Simulation summary

[optB88-vdW] Pt2PdGe in No. 69, neutral Ge-on-Pd antisite, 32-atom cell, μ_i = μ_i(pure element) (remark: doubtful: it includes the strain energy of another functional's geometry): formation enthalpy = 1.85 eV
[MACE-MPA-0 (machine-learned potential)] HfZr2O in No. 5: compression modulus = 156 GPa
[LDA] InGa2N3 in Pmn21, Pb substituting for In, 1 in 4 (remark: doubtful): net spin magnetic moment per cell = 0.000 μB, largest atomic spin magnetic moment = 0.000 μB
[r²SCAN] KNaTa2O6 in Fm-3m, Cs substituting for K, 1 in 4: energy of substitution = 1.77 eV
[r²SCAN+SOC] MgRh3B in Amm2, neutral Mg-on-Rh antisite (14-fold site), 30-atom cell, from the pure elements (remark: doubtful: it includes the strain energy of another functional's geometry): formation enthalpy = 0.65 eV
[PBEsol] VCr2Mn in No. 216, (1 1 0) slab, t_film = 6.0 Å (remark: doubtful): specific surface energy = 3.49 J/m^2
[SCAN+rVV10] Hf2SnSSe5 in Cm, sheet, 1 layer: ionization potential = 6.20 eV
[rev-vdW-DF2] Sb8Se5STe6 in Cm: Se–neighbour distance averaged over the 3 closest atoms = 2.848 Å, S–neighbour distance averaged over the 3 closest atoms = 2.722 Å
[LDA] GaAl5P6 in No. 157, O-on-P substitution (site 2 of 3), on 1 of 18 sublattice sites (remark: doubtful: it includes the strain energy of another functional's geometry): energy of substitution = -1.97 eV
[SevenNet-0 (machine-learned potential)] Pd8In in I4/mmm: second-order elastic constant C44 = 53.74 GPa, maximum zone-centre vibrational frequency of the computational cell = 162.6 cm^-1, ν_H = 0.402, polycrystalline P-wave velocity = 4.264 km s⁻¹, v_t (polycrystal) = 1.726 km s⁻¹, Debye temperature (elastic) = 230.9 K
[SOGGA11] Hf2CoCu3Al2 in No. 156, Cd-on-Cu substitution (next to 3 Al, 3 Co, 1 Cu and 4 Hf), on 1 of 12 sublattice sites: energy of substitution = 1.15 eV
[HSE06] D019 MoIr3, (10-10) slab, t_film = 9.5 Å: calculated bandgap energy = 0.00 eV
[r²SCAN] Zr2AgSe4 in No. 141, Hf-on-Zr substitution, on 1 of 8 sublattice sites: lattice parameter a = 7.914 Å, c-axis lattice parameter = 11.23 Å, average bond length at the dopant site (6 nearest neighbors) = 2.687 Å, per-atom volume change ΔV/V_0 = -0.228 %
[r²SCAN] Sc4As3Se in No. 65, neutral vacant As site (site 1 of 2), periodic cell with 32 atoms: N(E) within ~0.4 eV of E_F = 0.324 states/eV per atom
[r²SCAN+rVV10] Ag7Cu3 in P4/mmm, (110) surface, 4.0 Å film: work function = 4.50 eV
[HSE06] Al5P3AsSb in No. 160, (11-20) slab, t_film = 8.0 Å: average distance from each atom to its closest neighbor = 2.385 Å, film thickness (nucleus to nucleus) = 7.332 Å, minimum atomic pair distance r_min = 2.316 Å